Computed values

mBEEF gives La2Pt2CuAuZn4 (P-4m2) (+2.25% uniaxial strain along [110]) an electronic density of states near the Fermi level (within about 0.2 eV) of 0.537 states/eV per atom.
vdW-DF-C09 predicts that hexagonal Zr6GaAl (No. 187) (remark: doubtful: it includes the strain energy of another functional's geometry) has a ΔHf of -0.3 eV atom⁻¹.
EAM (force field) predicts that Pt2Ag3 (I4/mmm) (remark: without LO-TO splitting) has an ω_max(Γ) of 183 cm^-1.
vdW-DF3-opt1 gives Sc2IrCu (Fm-3m) a volume of 16 Å3/atom.